* face-centered cubic elemental thallium, [001]–[110] shear strain: +3%: DFT-PBE density of states N(E) averaged over approximately EF ± 0.2 eV 0.533 states/eV per atom, average vF 11.66 10⁵ m/s
* rock-salt TaC in Fm-3m: DFT (LDA) density of states N(E) averaged over approximately EF ± 0.2 eV 0.316 states/eV per atom, average vF 9.486 10⁵ m/s
* Li2ScTaRh4 in R-3m: DFT-PBE density of states N(E) averaged over approximately EF ± 0.2 eV 0.460 states/eV per atom
* ZrTi3Si3Ge in Pm: DFT-PBEsol density of states N(E) averaged over approximately EF ± 0.2 eV 0.299 states/eV per atom
* Ta3V in Cmmm: DFT-PBE density of states N(E) averaged over approximately EF ± 0.2 eV 1.475 states/eV per atom, average vF 3.742 10⁵ m/s
* PbGe3 in P3m1: PBEsol+SOC density of states N(E) averaged over approximately EF ± 0.2 eV 0.182 states/eV per atom, average vF 4.410 10⁵ m/s
* HfTaC2 in R-3m: DFT-r2SCAN density of states N(E) averaged over approximately EF ± 0.2 eV 0.261 states/eV per atom, average vF 7.979 10⁵ m/s
* Hf3N2 in R3m, biaxial ε∥ = +0.8%, (10-10) plane: DFT-PBEsol density of states N(E) averaged over approximately EF ± 0.2 eV 0.559 states/eV per atom, strain-induced change in total energy 2.071 meV per atom, direction-averaged in-plane stress σip (positive for tension) 3.293 GPa
* Hf2ZrNbN4 in Cmmm: DFT-r2SCAN density of states N(E) averaged over approximately EF ± 0.2 eV 0.361 states/eV per atom
* TiTaNbRu3 in Amm2: DFT-PBEsol density of states N(E) averaged over approximately EF ± 0.2 eV 0.763 states/eV per atom
* TiN (titanium(III) nitride), [111] axis strained uniaxially by -2.4%: DFT-PBE density of states N(E) averaged over approximately EF ± 0.2 eV 0.418 states/eV per atom, average vF 7.052 10⁵ m/s, strain-induced change in total energy 7.329 meV per atom, uniaxial normal stress (compression negative) -9.881 GPa
* Cd2BiCl in R3m: r2SCAN+D4 density of states N(E) averaged over approximately EF ± 0.2 eV 0.193 states/eV per atom
* HfNbSe4, 2D sheet: SCAN (remark: doubtful) density of states N(E) averaged over approximately EF ± 0.2 eV 0.369 states/eV per atom
* Zr4Al2SbP in Pm, biaxial ε∥ = +3%, (001) plane: DFT-PBEsol density of states N(E) averaged over approximately EF ± 0.2 eV 0.325 states/eV per atom, strain-induced change in total energy 19.49 meV per atom, direction-averaged in-plane stress σip (positive for tension) 5.391 GPa
* BaCaSi4 in P2/m, [010] axis strained uniaxially by +2%: DFT-PBE density of states N(E) averaged over approximately EF ± 0.2 eV 0.211 states/eV per atom, strain-induced change in total energy 2.566 meV per atom, uniaxial normal stress (compression negative) 1.626 GPa
* HfTaNb2C4 in P-6m2, -2.25% uniaxial strain along [0001]: DFT-PBE density of states N(E) averaged over approximately EF ± 0.2 eV 0.314 states/eV per atom, strain-induced change in total energy 12.78 meV per atom, uniaxial normal stress (compression negative) -13.80 GPa